Calculated properties

compound & system & functional & remark & Ē_seg per solute atom from the most stable bulk Mo site, negative if bound [eV] \\
\hline
O-doped bcc Mo Σ75 (3 -4 0)/(2 -11 10) 52.2° asymmetric GB & lowest arrangement found, 2.69 solute atoms per nm² & r2SCAN & not checked against measurements; the solute changed the boundary's structure & -2.73 \\